DFT results

gaseous SiMeF2, name: difluoro(methyl)silicon | binary-encounter-Bethe (BEB) theory on Hartree-Fock orbitals with an ωB97M-V threshold (remark: not checked against measurements) | maximum total electron-impact ionization cross section: 7.13 Å² | position of the maximum in the electron ionisation cross-section: 90 eV
clean Si(001)-2×1 with −3.0% in-plane biaxial strain, reaction PH3(g) → PH2* + H* (dissociative adsorption) at the two atoms of one dimer (bare Si and bare Si), 2.22 nm² cell | r2SCAN+rVV10 | zero-point correction to Ea from the adsorbed state: -0.10 eV | ZPE correction to the apparent activation barrier, measured from the separated reactants: 0.00 eV | ZPE correction to the adsorption energy of the unreacted adsorbed state: 0.10 eV | ΔE_ZPE of the product state, referenced to the separated reactants: 0.06 eV
amorphous HfO2, reaction Hf-O + HBr → Hf-Br + H-O of one molecule with one Hf-O bond, at one 2.26 Å bond picked as typical, with the attacked Hf bonded to 7 O, and the leaving O to 4 Hf at angles of 103°, 114° and 137° to the bond | r2SCAN+rVV10 (remark: this method missed its lab check on reaction energies; a learned potential made the glass; other bonds change too; the search is unsure in glasses with a metal; the molecule falls apart with no barrier; includes a lasting rearrangement of the glass) | reaction free energy ΔG (T = 25 °C, p = 1 bar for each gas): 3.20 eV | reaction free energy ΔG (T = 400 °C, p = 1 bar for each gas): 3.85 eV | reaction free energy ΔG (T = 900 °C, p = 1 bar for each gas): 4.68 eV
bare TiN(100), Ru atom (bonded to 4 O, and to N of the surface) of intact adsorbed RuO4, coverage 0.86 per nm² | r2SCAN ΔSCF on r2SCAN+rVV10 geometries (remark: not checked against measurements; partly dissociated, with a bond stretched by over 18%; less sure for a transition metal in a compound) | Ru 3d5/2 BE shift from Ru with 4 bonded O neighbors in RuO4 vapor (WF of the adsorbate-free surface added): -12.46 eV | initial-state (IS) shift of the Ru 3d5/2 core-electron binding energy from that of Ru attached to 4 O in gaseous RuO4, corrected by adding the adsorbate-free surface's work function: -8.33 eV | core-hole screening part of ΔEB(Ru 3d5/2) relative to Ru coordinated by 4 O in RuO4(g), with the adsorbate-free work function Φ added: -4.13 eV
InGaZnO4 in a low-density amorphous state at 5.53 g/cm³, O atom (bonded to 3 In and 1 Zn; 2.59 Å from the defect) at an O vacancy holding two H (charge +2; as one H on metal and a hydroxyl; the missing O was bonded to 4 In; nearest metals In at 2.3 Å, In at 2.3 Å, In at 2.3 Å, In at 2.6 Å and Ga at 3.6 Å) | HSE06 on r2SCAN geometries (remark: such values missed their lab check; a learned potential made the glass) | ¹⁷O QCC (C_Q): -2.38 MHz
gas-phase dissociative electron attachment e⁻ + RuCpEt(CO) → RuEt(CO) + Cp⁻ | B2GP-PLYP-D3(BJ)//ωB97X-D3(BJ) (remark: not checked against measurements) | Eth (thermochemical, 0 K): 2.58 eV
the reaction Al(dmap)Cl* → AlCl* + dmap* on Al/Ni-terminated NiAl(110), dmap: 1-dimethylamino-2-propoxide | rev-vdW-DF2 (remark: this method missed its lab check; DFT didn't follow the whole path) | activation energy from the adsorbed reactant: 1.21 eV
bare ZrN(100), etch step *NH + HBr(g) → Br (on 1 Zr) + *NH-H (HBr splitting its H-Br bond; once the site has reacted with 1 HBr), 1.36 nm² cell | r2SCAN+rVV10 (remark: not checked against measurements) | E_ads of the reactant prior to reaction (more negative = stronger binding): -0.83 eV | energy change from the separated reactants to the product: -2.38 eV
interstitial O in a stack of amorphous Al2O3 between Mo(110) electrodes, 3.8 Å from the electrode's outer plane at interface 1, in the amorphous Al2O3, 8.9×10¹³ per cm² | DFT (r2SCAN) (remark: one site in one model; includes another atom's leaving its site) | defect-to-electrode electron transfer (Bader charge analysis): -1.37 | net Bader charge of the O atom: -1.73 e | nearest-neighbor distance of the O atom, to Al: 1.76 Å
elementary step AlI2* + CoCl2* → AlClI2* + CoCl* on Al/Co-terminated CoAl(110) | harmonic transition-state theory on RPBE//rev-vdW-DF2 (remark: a bond is so stretched that an adsorbate may be little more than its pieces; close to its periodic image, so may depend on the cell's size; only an estimate, as no saddle converged; further bonds break past the saddle) | log10 of the forward rate constant in s⁻¹ at 200 °C, per site at unit coverages: 13.0 | log10 of the forward rate constant in s⁻¹ at 300 °C, per site at unit coverages: 13.1 | log10 of the forward rate constant in s⁻¹ at 400 °C, per site at unit coverages: 13.1
intermediate in the aqueous cleavage of the Si-O bond of SiF-O at a corner of the cage Si4O6, whose other corners bear H (a cluster model of SiO2) by HF with H3O⁺, 3 further explicit waters, etchant at 1 mol/L, its parts already together, associative path; at this point: adduct | ωB97M-V/SMD//B3LYP-D4 | Si–O(leaving group) Wiberg bond index: 0.48 | central Si atomic charge (IAO): 1.96 e | net atomic charge of the leaving O from IAO population analysis: -0.98 e
Si3Ge (space group P-4m2) with 12.5% of the Ge atoms replaced by C (1.5×10²¹ cm⁻³), ordered alloy, periodic array of neutral dopants, at the undoped r2SCAN lattice, no spin-orbit coupling | HSE06 on r2SCAN geometries (remark: not checked against measurements) | shift of the valence band maximum on doping, referenced to the host atomic cores: -0.025 eV | VBM spectral weight: 91 % | proportion of the VBM wavefunction residing on C: 2.3 % | doping-induced conduction band edge shift (aligned at the host cores): -0.014 eV | spectral weight PKm(k) of the conduction band edge state: 90 % | C share of the CB edge: 4.3 %
AlCl3 adsorbed on fluorinated anatase TiO2(001), with 4.7 terminal F per nm², coverage 0.78 per nm², intact | rev-vdW-DF2//r2SCAN+rVV10 (remark: not checked against measurements; the real surface's reconstruction is left out; counts from the monomer, though the vapour can be largely dimers) | electronic adsorption energy ΔE_ads, exothermic negative: -1.43 eV
amorphous InGaZnO_x (In/Ga/Zn molar ratio 4/2/3), O atom (bonded to 2 In and 1 Ga; 2.64 Å from the defect) at an O vacancy holding two H (charge +2; as one H on metal and a hydroxyl; the missing O was bonded to 4 In; nearest metals In at 2.1 Å, In at 2.3 Å, In at 2.6 Å, In at 2.6 Å and In at 3.3 Å) | LAK on r2SCAN geometries (remark: such values missed their lab check; a learned potential made the glass) | ¹⁷O QCC (C_Q): 3.51 MHz
3C-silicon carbide, Cl replacing C, charge +3 | DFT (r2SCAN) | isotropic on-site force constant of Cl: 11.1 eV/Å²
gas-phase reaction Bi(NEt2)3 → BiH(NEt2)2 + EtN=CHMe | transition-state theory on ωB97M(2)//PBE0-D3(BJ) (remark: not checked against measurements) | log10 k_uni (s⁻¹) in the high-pressure limit at 200 °C: -11.2 | log10 k_uni (s⁻¹) in the high-pressure limit at 300 °C: -6.9 | log10 k_uni (s⁻¹) in the high-pressure limit at 400 °C: -3.8
bare Cu(111), reaction [C6H5S]* + Ru(EtCp)2 → EtCp* + [C6H5S]Ru(EtCp) (Ru(EtCp)2 = bis(ethylcyclopentadienyl)ruthenium) at a full inhibitor layer of benzenethiol (bound by PhSH → C6H5S* + ½ H2; 5.4 per nm²), 1.48 nm² cell | optB88-vdW//r2SCAN+rVV10 (remark: not checked against measurements; a surface atom is drawn up, over an unknown barrier; an inhibitor lifts off the surface, over an unknown barrier; an unconfirmed saddle) | ETS − E(separated reactants): 1.70 eV | activation barrier relative to the adsorbed state: 2.52 eV
N in place of O at the 180° domain wall on (100) in polar orthorhombic (Pca21) HfO2, with the tetragonal pattern kept and the polar layers in register, charge -1, defect at (0.25, 0.25, 0.25) of the non-polar parent's cell, 4-fold O site, one defect per 51 Å² of wall, wall moving with oxygen staying in its cation tetrahedron | PBEsol on r2SCAN+rVV10 geometries (remark: not checked against measurements; depends on the cell's width) | energy barrier for moving the defect-free domain wall over the same wall area: 0.321 eV
Cl on O's site in amorphous In-Ga-Zn oxide (In:Ga:Zn = 1:3:2), mean over sites, Fermi level at the conduction band minimum, against ½Cl2 and ½O2 | DFT (r2SCAN) (remark: a learned potential made the glass; not checked against measurements; some of its traps are shallow in r2SCAN, and may ionise in a larger cell) | defect formation energy, q = -1: 2.99 eV
bare Mo(110), C atom (in C12H11Mo; bonded to H, 2 C and Mo; one of 6 alike) of reacted Mo(C6H6)2 (split into C12H11Mo (on Mo) and H (on Mo)), coverage 0.89 per nm² | RPBE ΔSCF on r2SCAN+rVV10 geometries (remark: its lab check passed, but had no case like this; other products may be lower) | binding energy of the C 1s photoemission line (zero at the Fermi level, calibrated using one measured line): 284.50 eV
amorphous ZrO2 network, one H2O molecule | r2SCAN+rVV10 (remark: not checked against measurements; a learned potential made the glass; for the intact gas, which may also react with the glass) | E(host + gas) − E(host) − E(free gas) at the most stable site (median of 5 cells): -0.90 eV | E_sol + ΔZPE (lowest-energy site, free-gas reference, negative if bound, median of 5 cells): -0.80 eV
Mo2N (dimolybdenum nitride) (space group I4_1/amd), substrate-free layer, 0.64 nm thick, parallel to the (100) plane, 3 atomic layers | RPBE on rescaled r2SCAN geometries (remark: not checked against measurements) | energy per atom relative to the bulk crystal at 0 K: 0.402 eV per atom | (E − E_bulk)/A at 0 K (A the nominal surface area): 1.69 J m⁻²
β-Si3N4(0001) with 6.0 NH2 and 6.0 NH per nm², etch step (*N)2(*NH)Si(NH2) + HF(g) + HF(g) → (*N)2(*NH)SiF + HF(g) + NH3(g) (HF replacing NH2, with a second HF as the proton's relay), 1.50 nm² cell | r2SCAN+rVV10 (remark: this method missed its lab check on barriers; a higher saddle may lie on the way; the saddle covers only a later part of the step) | activation energy barrier, intermediate as reference: 1.15 eV | transition-state energy vs. reactants at infinite separation: -0.52 eV
reaction cyclo[CH(SiH3)CHCHCHCH]* → (Cp)* + SiH3* on Co/Si-terminated CoSi2(110) | harmonic transition-state theory on rev-vdW-DF2 (remark: this method missed its lab check on barriers; it probably has a faster way to split) | log10 of the forward rate constant in s⁻¹ at 200 °C: -8.1 | log10 of the forward rate constant in s⁻¹ at 300 °C: -4.5 | log10 of the forward rate constant in s⁻¹ at 400 °C: -2.1 | log10 of the reverse rate constant in s⁻¹ at 300 °C, per site at unit coverages: -9.9 | common logarithm of the reaction probability per molecule striking the surface from the gas at 300 °C: -11.1
wz-ZnO with a cation-site Cd concentration of 25%, (0001) film at -2% biaxial strain, one quasi-random Zn36Cd12O48 cell, single domain | DFT (LDA) (remark: not checked against measurements; the gap is narrow, which makes responses unsure) | e33: 1.20 C/m² | e31: -0.85 C/m² | e15: -0.65 C/m² | substrate-clamped piezoelectric coefficient (e31,f): -1.49 C/m²
intermediate in the aqueous cleavage of the Sb-O bond of Sb(OH)2-OSb(OH)2 (a cluster model of the native oxide of a III-V compound of Sb) by OH⁻, 3 further explicit waters, etchant at 1 mol/L, associative path; at this point: adduct | B3LYP-D4/C-PCM | length of the Sb–O bond to the leaving group: 2.024 Å
O vacancy in amorphous In–Zn–O with a cation ratio In:Zn of 1:5, 150-atom sample no. 5 | HSE06 (relaxed in HSE06) + transition-state theory with r2SCAN prefactors (remark: a learned potential made the glass; not checked against measurements; the highest saddle's energy is only estimated) | Ea of defect diffusion in charge state +2, 100–400 °C: 1.35 eV | log₁₀(D₀ / cm² s⁻¹) for charge state +2, 100–400 °C: -0.5
amorphous Si2N2O with 1.7 NH2, 3.4 OH and 3.4 NH per nm², reaction O-H* + Hf(NMe2)4 → O-Hf(NMe2)3* + HNMe2 (with further changes of bonds; Hf(NMe2)4 = tetrakis(dimethylamido)hafnium), 1.18 nm² cell, gas at 10 Pa | transition-state theory on r2SCAN+rVV10 (remark: this method missed its lab check on sticking probabilities; its edge-sharing tetrahedra may be unusually reactive; one patch of a glass that a learned potential made; the slab has a lower form; with estimated vibrations) | lg of the reactive collision probability at the surface at 250 °C: -1.1
aqueous conversion of [Ni(OH)(H2O)5]⁺ (octahedral, triplet) to [Ni(OH)(H2O)4]⁺ (square pyramidal, triplet), balanced by liquid water | r2SCAN-D4/SMD//B3LYP-D4 with no outer waters (remark: not checked against measurements) | standard Gibbs energy change at 25 °C: 23.5 kJ mol⁻¹
N2O adsorbed on fluorinated β-Ga2O3(010), with 2.9 terminal F and 8.7 bridging F per nm², coverage 0.73 per nm², intact | r2SCAN+rVV10 (remark: the surface is metastable, as it has a lower form) | minimum O-Ga distance between adsorbate O and surface Ga: 2.14 Å | largest-magnitude change in N-O bond length on adsorption (signed): 0.020 Å | largest-magnitude change in N-N bond length on adsorption (signed): -0.011 Å
gas-phase DEA reaction WCl5(C2H4) + e⁻ → WCl4(C2H4)⁻ + Cl | B2GP-PLYP-D3(BJ)//ωB97X-D3(BJ) (remark: not checked against measurements) | Eth (thermochemical, 0 K): -0.62 eV
reaction (1/2) Ga2Cl4H2(cr) → GaCl2H(g), molecular crystal, space group C2/c, 2 formula units per primitive cell | r2SCAN-D4//rev-vdW-DF2 (remark: the same calculation in rev-vdW-DF2 missed its lab check on differences between like compounds) | electronic sublimation energy (no vibrational corrections): 94.4 kJ mol⁻¹ | molar enthalpy of sublimation at T = 298 K: 89.0 kJ mol⁻¹